Simulation summary

We ran rev-vdW-DF2 on the band of the O-H stretch of OH bonded to Si (one mode per cell) at the reacting site after the step O-SiMe3* + SiH2Cl2 → O-SiH2Cl* + SiMe3Cl (earlier: SiMe3(NMe2) binds at O-H and loses NMe2 as HNMe2) on low-cristobalite SiO2(101) (single-silanol coverage: 4.9 nm⁻²) (1.6 nm² cell) (remark: not checked against measurements; the product may have lower forms) and found that its integrated IR absorption intensity per cell, polarised along the surface normal is 25 km/mol.

We ran r2SCAN+rVV10 on the band of the bend of NH bonded to two Si (mixed with the torsion of OH bonded to Si; the lower in wavenumber of 2 such; 2 modes per cell) at the reacting site before the step O-H* + HfCl4 → O-HfCl3* + HCl on β-Si3N4(0001) with 6.0 OH and 6.0 NH per nm² (1.5 nm² cell) (remark: not checked against measurements) and found that its integrated IR absorption intensity per cell, polarised along the surface normal is 5.4 km/mol.

When the band of the rock of GeH3 bonded to Si (mixed with the motion of the slab's own bonds; 4 modes per cell) at the reacting site after the step Ge2H6(g) → GeH3* + GeH3* (at an adatom and the nearest rest atom (bare Si and bare Si)) on clean Si(111) 2×2 adatom reconstruction (1.5 nm² cell) is calculated with DFT (PBEsol) (remark: not checked against measurements; the product may have lower forms; rough, from few k-points), the absolute IR intensity A per cell (E ∥ surface, both directions summed) is 14 km/mol.

When the band of the O-H stretch of weakly hydrogen-bonded OH bonded to two Ir (one mode per cell) at the reacting site after the step Ru(EtCp)2 → C14H17Ru* + H* (Ru(EtCp)2 dissociates at a C-H bond of an ethyl's CH3) on Ir(111), with a quarter layer of O in fcc hollows (2×2) (1.0 nm² cell) is calculated with DFT (PBEsol) (remark: not checked against measurements; the product may have lower forms), the integrated IR absorption intensity per cell, polarised along the surface normal is 6.3 km/mol.

We ran DFT (PBEsol) on the band of the bend of OH bonded to two Zn (mixed with the bend of OH bonded to Ga; the higher in wavenumber of 2 such; one mode per cell) at the reacting site after the step O-H* + O-ZnEt* → (O)2Zn* + C2H6 (earlier: ZnEt2 binds at O-H and loses Et as C2H6) on InGaZnO4 (amorphous, surface OH: 6.9 nm⁻²) (1.2 nm² cell) (remark: not checked against measurements; one small patch, and a learned potential made the glass; the product may have lower forms; rough, from few k-points) and found that its absolute IR intensity A per cell (E ∥ surface, both directions summed) is 160 km/mol.

We ran rev-vdW-DF2 on the band of the bend of OH bonded to Hf and Mo (mixed with the bend of OH bonded to two Hf; one mode per cell) at the reacting site after the step O-H* + MoO2Cl2 → O-MoO2Cl* + HCl on HfO2 (amorphous, surface OH: 6.7 nm⁻²) (1.2 nm² cell) (remark: not checked against measurements; one small patch, and a learned potential made the glass; the product may have lower forms) and found that its integrated IR absorption intensity per cell, polarised along the surface normal is 20 km/mol.

When the band of the bend of CH bonded to two C and Ru (the 7th highest in wavenumber of 7 such; one mode per cell) at the reacting site after the step C5H5* → C5H4* + H* (earlier: Cp is adsorbed alone) on pristine Ru(0001) slab (1.0 nm² cell) is calculated with r2SCAN+rVV10 (remark: not checked against measurements; the product may have lower forms), the integrated IR absorption intensity per cell, polarised along the surface normal is 0.0 km/mol.